Simulation summary

When thermal ALD of Ru on Ru(0001) from Ru(dmbd)(CO)3, then HI, then H2 (doses: 10 Pa for 2 s then 100 Pa for 10 s then 100 Pa for 10 s, with 5 s purges, dmbd: 2,3-dimethylbutadiene) is calculated with a mean-field microkinetic model on rev-vdW-DF2 (worse than guessing on published processes) (remark: this model missed its lab check; the model has no sink for the precursor's carbon, so any that stays limits growth; no growth of Ru, with solid C favoured; that may be false, as this functional puts deposition too far uphill), the net Ru growth per cycle (200 °C) is 0.11 atoms/nm².